amorphous Si$_{3}$N$_{4}$ film surface with NH$_{2}$ and NH site densities of 4.3 and 4.3 nm⁻², respectively, tetrakis(dimethylamido)hafnium adsorbed on a full inhibitor layer of butyltrihydroxysilane (bound by Si(nBu)(OH)3 + NH2* → SiC4H11O3* + NH3; 3.4 per nm²), 1.16 nm² cell; transition-state theory on optB88-vdW//r2SCAN+rVV10 (remark: not checked against measurements; one patch of a glass that a learned potential made; the slab has a lower form; with estimated vibrations); activation energy of non-dissociative desorption at 250 °C (Arrhenius): 0.97 eV; lg(k$_{des}$/s⁻¹), molecular desorption, T = 150 °C: 7.5; lg(k$_{des}$/s⁻¹), molecular desorption, T = 250 °C: 9.8; lg(k$_{des}$/s⁻¹), molecular desorption, T = 350 °C: 11.2
the gas-phase dissociation MoOS2⁺ (rearranged) → MoS2⁺ + O; ωB97M-V//ωB97X-D3(BJ) (remark: not checked against measurements; unsure, as CCSD(T) disagrees; spin-contaminated); ΔE$_{diss}$(0 K): 5.63 eV
SiO$_{2}$(101) (α-cristobalite, single SiOH: 4.9 nm⁻²), adsorbed product of the step O-SiMe2(NMe2)* + H2O2 → O-SiMe2(OOH)* + HNMe2 (earlier: SiMe2(NMe2)2 binds at O-H and loses NMe2 as HNMe2), coverage 0.61 per nm²; r2SCAN on r2SCAN+rVV10 geometries (remark: the product may have lower forms); vacuum level (VL) shift due to the adsorbate, referenced to the adsorbate-free surface: -0.15 eV
entrance-channel complex of the gas-phase SiF4 + AlCl3 → SiClF3 + AlCl2F exchange reaction, multiplicity: singlet; ωB97M-V//ωB97X-D3(BJ) (remark: not checked against measurements); H − H(separated reactants) at 298 K: -30.4 kJ/mol
gaseous CrMe⁻, quintet, anion of: methylchromium; ωB97X-D3(BJ); ZPE correction: 0.894 eV; lowest harmonic frequency: 427 cm⁻¹; highest harmonic frequency ω$_{max}$: 3044 cm⁻¹
gas-phase reaction Ge(dmamp)2 + HF → GeF(dmamp) + Hdmamp, dmamp: 1-dimethylamino-2-methyl-2-propoxo; transition-state theory on ωB97M(2)//PBE0-D3(BJ) (remark: not checked against measurements; the reactants first form a complex; the barrier from the reactants' complex may be much higher); log10(k$_{obs}$/s⁻¹) under pseudo-first-order conditions, 100 Pa co-reactant, 200 °C: 1.6; log10(k$_{obs}$/s⁻¹) under pseudo-first-order conditions, 100 Pa co-reactant, 300 °C: 1.7; log10(k$_{obs}$/s⁻¹) under pseudo-first-order conditions, 100 Pa co-reactant, 400 °C: 1.8
ZrO$_{2}$:Mg (Pca2₁, 3.12% cation-site substitution, 1.56% of O sites vacant for charge balance), clamped to the polar phase's (111) plane at 0% biaxial strain, in its own lowest orientation, one quasi-random Zr31MgO63 cell; PBEsol (remark: not checked against measurements); total energy relative to the ferroelectric orthorhombic (Pca2_1) film: 0.0 meV per formula unit
Ru(0001) surface covered by disordered RuO$_{2}$ with 3.8 OH/nm² (Ru native-oxide model), reaction HfCl4 → HfCl3* + Cl* at a full inhibitor layer of aniline (bound by aniline + OH* → C6H6N* + H2O; 3.8 per nm²), less one molecule per cell,, 1.57 nm² cell, gas at 10 Pa; transition-state theory on rev-vdW-DF2//r2SCAN+rVV10 (remark: not checked against measurements; an upper limit; its electronic state is in doubt; one patch of a glass that a learned potential made; with estimated vibrations); lg of the reactive collision probability at the surface at 250 °C: 0.0
centrosymmetric orthorhombic (Pbcn) Hf$_{0.5}$Zr$_{0.5}$O$_{2}$ with Ce dopants on 6.25% of the metal sites, clamped to the polar phase's (001) plane at -1% biaxial strain, in its own lowest orientation, one quasi-random Hf15Zr15Ce2O64 cell; r2SCAN+rVV10 (remark: not checked against measurements); smallest pseudocubic lattice constant: 5.016 Å; middle pseudocubic lattice parameter: 5.218 Å; longest edge of the pseudocubic cell: 5.649 Å
the aqueous equilibrium [In(H2O)6]³⁺ + C7H3NO4²⁻ ⇌ [In(C7H3NO4)(H2O)4]⁺ + 2 H2O, ligand, in any protonation state: dipicolinate; ωB97M-V/SMD//B3LYP-D4 with 12 explicit outer waters (remark: this method missed its lab check; the method's mean absolute error on like measurements is 1.8 log units; a structure keeps a stray imaginary mode); common logarithm of the equilibrium binding constant at 25 °C: 16.3; Δ$_{r}$G° at 25 °C: -93.2 kJ/mol
bare W(110), reaction Ru(tmm)(CO)3 → C7H5O3Ru* + H* (by C-H scission; Ru(tmm)(CO)3 = tricarbonyl(trimethylenemethane)ruthenium) at a full inhibitor layer of 3-hexyne (bound by hexyne → C6H9* + ½ H2; 3.4 per nm²), 1.48 nm² cell, gas at 10 Pa; transition-state theory on optB88-vdW//r2SCAN+rVV10 (remark: not checked against measurements; assumes that the H is carried off; the top may be a constrained point on the way into the layer; with estimated vibrations); lg(r$_{net}$ / s⁻¹) per site, competing pathways excluded, T = 150 °C: -33.5; lg(r$_{net}$ / s⁻¹) per site, competing pathways excluded, T = 250 °C: -27.7; lg(r$_{net}$ / s⁻¹) per site, competing pathways excluded, T = 350 °C: -23.8
adsorbed AlCl3 on rutile GeO2(110) after fluorination to 5.6 terminal plus 5.6 bridging F per nm², molecular adsorbate, areal density 0.93 nm⁻²; RPBE-D3//r2SCAN+rVV10 (remark: not checked against measurements; the gap nearly closes, so it's sensitive to the cell and method; depends on the slab's thickness; at best metastable, as a reacted form is lower in r2SCAN+rVV10); adsorption energy E$_{ads}$, with ½ E(Al$_{2}$Cl$_{6}$) as the adsorbate reference: -0.13 eV
amorphous MoO3 with 4.1 OH per nm² (a model of molybdenum's native oxide), carrying the product of O-H* + MoO2Cl2 → O-MoO2Cl* + HCl, reaction MoO2Cl* + H2 → (MoO2Cl·H2)* (with its H-H bond parted), 1.46 nm² cell; r2SCAN+rVV10 (remark: one patch of a glass that a learned potential made; the path was followed in a higher electronic state; the precursor's own reaction is doubtful); length of the new H-O bond in the product (shorter of two): 0.97 Å; length of the new H-O bond in the product (longer of two): 0.98 Å
Si, Os interstitial, charge -1, spin 1/2, about D2d symmetry, nucleus: Si with 4 Si at 2.35 to 2.36 Å, 5.95 Å from the atom with the most spin, mean of 8 alike; HSE06 (remark: the isotropic part lacks core polarization); Si-29 contact hyperfine constant: -6.62 MHz; axial component b of the ²⁹Si hyperfine tensor (A∥ = a + 2b): -0.62 MHz
gaseous AlH(NEtMe)⁻, singlet, anion of: (ethylmethylamido)hydridoaluminium; ωB97X-D3(BJ); ZPE correction: 3.135 eV
PtF$_{6}$ on the Si-terminated PtSi(011) surface (axes b < a < c); detailed balance with unit sticking on r2SCAN+rVV10//rev-vdW-DF2 (remark: the same calculation in rev-vdW-DF2 missed its lab check on binding energies; some starts fell apart, so it may be short-lived); base-10 logarithm of the desorption rate constant in s⁻¹ at 200 °C: -59.9; base-10 logarithm of the desorption rate constant in s⁻¹ at 300 °C: -46.6; base-10 logarithm of the desorption rate constant in s⁻¹ at 400 °C: -37.3
Mo (Im-3m, #229), Al-F pair (Al on Mo's site and F off-centre on a vacant Mo site), 108-site supercell, 3.77 Å apart, on lattice sites 4.46 Å apart, sharing 2 host neighbours, F beside 5 Mo; PBEsol on rescaled r2SCAN geometries (remark: the same calculation in r2SCAN missed its lab check on indium's pairs in Cu and Ag; may include binding to the vacancy beside F; may not be converged with the k-mesh); binding energy of the complex (positive if association is favoured): 0.014 eV
cleavage of iodine from surface-bound SiH$_{3}$I, with SiH$_{3}$ and I both staying adsorbed, on TaSi$_{2}$(10-12) terminated by silicon; RPBE//rev-vdW-DF2 (remark: it probably has a faster way to split; the saddle is mainly another motion than the bond's breaking; the reactant is unbound in this method, so this means little); intrinsic activation energy of the surface step, from the adsorbed reactant: 0.21 eV
CuAl2 (I4/mcm), Ti-H pair (Ti on Al's site and interstitial H), θ phase structure, 96-site supercell, 3.49 Å apart, sharing no host neighbours, H beside 2 Al; r2SCAN (remark: not checked against measurements; the interaction reaches far, so further shells and periodic images may matter); binding energy of the complex (positive if association is favoured): -0.073 eV
GaAs (F-43m) with Te on 6.25% of the As sites (1.4×10²¹ cm⁻³), periodic array of neutral dopants, at the undoped r2SCAN lattice, no spin-orbit coupling; TASK on r2SCAN geometries (remark: the same calculation in HSE06 missed its lab check); band-filling shift of the absorption edge for as many electrons in the rigid bands of the dopant-free host: 0.910 eV; Drude effective mass of the dopant-free host with as many conduction electrons, modelled with rigid bands: 0.239 m_0; rigid-band unscreened plasma energy of the pristine host at equal electron density: 2.82 eV
stepped 4H-SiC(000-1) surface with bilayer steps, H-terminated except at the reaction site, reaction SiH4(g) → SiH3* + H* (dissociative adsorption) at two neighbouring atoms of a step's edge (bare Si and bare Si), 2.62 nm² cell; r2SCAN+rVV10 (remark: this method missed its lab check on barriers; a barrierless path may exist; a spin crossing wasn't calculated; a structure isn't fully relaxed; its electronic state is in doubt); activation energy from the adsorbed state: 0.04 eV; relative energy of the transition state (zero = separated reactants): -0.21 eV; overall activation energy, largest rise from any state to a later one: 0.04 eV
amorphous In-Ga-Zn-O (In:Ga:Zn = 4:2:3), O atom (bonded to 2 In, 1 Ga and 1 Zn; 3.07 Å from the defect) at an O vacancy holding two H (charge +2; as one H on metal and a hydroxyl; the missing O was bonded to 3 In; nearest metals In at 2.1 Å, In at 2.5 Å, Zn at 2.8 Å, In at 2.9 Å and Zn at 3.4 Å); r2SCAN (remark: such values missed their lab check; a learned potential made the glass); nuclear quadrupole coupling constant C_Q of ¹⁷O: 2.70 MHz; EFG asymmetry parameter η: 0.51
bixbyite In$_{2}$O$_{3}$ (Ia-3, #206), Ca substituting for In, charge +1, spin 1, on the In site with 6 O at a mean 2.18 Å, about Ci symmetry, nucleus: In with 5 O at 2.08 to 2.21 Å, 2.55 Å from the atom with the most spin, mean of 2 alike; DD-PBE0 on HSE06 geometries (remark: a lower, rearranged state exists); ¹¹⁵In nuclear quadrupole coupling constant: 112 MHz; local spin population from Voronoi analysis: -0.007 electrons
yttrium-doped Hf$_{0.5}$Zr$_{0.5}$O$_{2}$, monoclinic P21/c polymorph, 6.25% cation-site substitution, 1.56% of O sites vacant as compensation, clamped to the polar phase's (111) plane at +3% biaxial strain, in its own lowest orientation, one quasi-random Hf15Zr15Y2O63 cell; r2SCAN (remark: not checked against measurements); smallest pseudocubic lattice constant: 5.024 Å; middle pseudocubic lattice parameter: 5.187 Å; longest edge of the pseudocubic cell: 5.355 Å
amorphous In-Ga-Zn-O (In:Ga:Zn = 3:1:2), In atom (with a share of the trapped electrons; neighbours O at 2.12, 2.15, 2.27 and 2.39 Å; nearest metal In at 2.96 Å; 1.67 Å from the defect) at an O vacancy (charge 0; the missing O was bonded to 2 In and 1 Ga; nearest metals In at 1.7 Å, In at 1.9 Å, Ga at 2.3 Å, In at 3.3 Å and In at 3.7 Å); HSE06 on r2SCAN geometries (remark: such values missed their lab check, which had only other elements; a learned potential made the glass; it may ionize in a larger cell); quadrupole coupling constant C_Q of ¹¹⁵In: 284 MHz; EFG asymmetry parameter η: 0.42
non-crystalline InGaZnO$_{4}$ formed by cooling at 3 kelvin per picosecond, Zn atom (neighbours O at 1.85, 1.91 and 2.00 Å; nearest metal Ga at 2.87 Å; 1.99 Å from the defect) at an O vacancy (charge +1; the missing O was bonded to 2 In, 1 Ga and 1 Zn; nearest metals Ga at 1.6 Å, Zn at 2.0 Å, In at 2.1 Å, In at 2.5 Å and Zn at 3.3 Å); r2SCAN (remark: a learned potential made the glass; this form is never the stable one in HSE06); s-like net spin within the atom's PAW radius: 0.010 electrons; p contribution to the atom's net spin in its projector augmented-wave (PAW) sphere: 0.033 electrons; d-orbital spin population in the atom's PAW sphere: 0.021 electrons
LaAl$_{2}$ (Fd-3m, #227), La interstitial, having pushed one Al off its site; r2SCAN + dilute-defect thermodynamics (remark: not checked against measurements); effective defect formation energy in the stoichiometric compound at low temperature: 4.53 eV
the reaction Al(N(CH3)2)(iPr-amd)* → Al(N(CH3)2)* + iPr-amd* on Al/Co-terminated CoAl(110), iPr-amd: N,N'-diisopropylacetamidinate; harmonic transition-state theory on r2SCAN+rVV10//rev-vdW-DF2 (remark: the same calculation in rev-vdW-DF2 missed its lab check on barriers; the program warned about an electronic state; the slab's lower magnetic state isn't used); log10 of the forward rate constant in s⁻¹ at 200 °C: 2.8; log10 of the forward rate constant in s⁻¹ at 300 °C: 4.5; log10 of the forward rate constant in s⁻¹ at 400 °C: 5.7; lg(k$_{rev}$/s⁻¹) at 300 °C, site-normalised, unit coverages: 6.5
PtS$_{2}$ → PtS + S (gas phase); ωB97M-V//ωB97X-D3(BJ) (remark: not checked against measurements; spin-contaminated); BDE(0 K): 3.25 eV
amorphous In-Ga-Zn-O (In:Ga:Zn = 2:1:3), O atom (neighbours In at 2.00 Å (which has 6 O), In at 2.09 Å (5 O), In at 2.10 Å (6 O); 3.38 Å from the defect) at an O vacancy holding one H (charge +1; as H on metal; the missing O was bonded to 2 In and 2 Zn; nearest metals In at 1.9 Å, Zn at 1.9 Å, In at 2.4 Å, Zn at 2.4 Å and Zn at 3.7 Å); LAK ΔSCF on r2SCAN geometries (remark: not checked against measurements; a learned potential made the glass; without the cell's charged background, about 0.2 eV higher per unit of positive charge); ΔBE(O 1s) relative to the O mean in the defect-free film: -0.55 eV
amorphous In-Ga-Zn-O (In:Ga:Zn = 5:1:6), O atom (bonded to 2 In and 1 Ga; 2.72 Å from the defect) at interstitial H (charge -1; as H on metal; nearest metals Zn at 1.9 Å, In at 2.0 Å, In at 2.2 Å, Zn at 3.2 Å and Ga at 3.3 Å); r2SCAN (remark: such values missed their lab check; a learned potential made the glass; usually not the lowest form at this charge); nuclear quadrupole coupling constant C_Q of ¹⁷O: 5.10 MHz; EFG asymmetry parameter η: 0.40
isolated neutral Ca–W atom pair, lowest electronic state found, head-on collision, by centre-of-mass energy; scalar-relativistic ωB97M-V (remark: not checked against measurements); minimum internuclear distance at a collision energy of 300 eV: 0.842 Å; minimum internuclear distance at a collision energy of 1000 eV: 0.612 Å; minimum internuclear distance at a collision energy of 3000 eV: 0.4351 Å